Simulation summary

We ran PBEsol on ZnBeTe2 (space group No. 8) and found that its hole mass (harmonic mean over directions) is 0.274 m_e, its shear modulus (Hill average) is 31.11 GPa, its Young's modulus (Hill average) is 78.53 GPa, its highest zone-centre vibration of the computed cell is 470.2 cm⁻¹, its Poisson's ratio (Hill average) is 0.262 and its longitudinal speed of sound in a polycrystal is 4.184 km/s.

When In2ScYN4 (space group No. 99) is calculated with PBEsol (remark: doubtful), the hole mass (harmonic mean over directions) is 0.761 m_e.

We ran PBEsol on Pb3SrSe4 (space group No. 65) (remark: doubtful) and found that its hole mass (harmonic mean over directions) is 0.116 m_e.

We ran PBEsol on ScNa2PS4 (space group No. 10) and found that its hole mass (harmonic mean over directions) is 0.358 m_e, its shear modulus (Hill average) is 37.73 GPa, its Young's modulus (Hill average) is 92.68 GPa, its Poisson's ratio (Hill average) is 0.228 and its longitudinal speed of sound in a polycrystal is 6.254 km/s.

When CuScSe2 (space group No. 113) is calculated with GAM, the hole mass (harmonic mean over directions) is 0.663 m_e, the shear modulus (Hill average) is 24.02 GPa, the Young's modulus (Hill average) is 62.56 GPa, the elastic constant C11 is 82.44 GPa and the elastic constant C12 is 38.82 GPa.

When Rb2KAt3 (space group P-3m1) is calculated with TM, the hole mass (harmonic mean over directions) is 0.883 m_e.

When Sc2InGa2N5 (space group C2/m) is calculated with PBEsol (remark: doubtful), the hole mass (harmonic mean over directions) is 0.512 m_e.

When RbK3Cs4Te4 (space group No. 215) is calculated with PBEsol (remark: doubtful), the hole mass (harmonic mean over directions) is 1.974 m_e.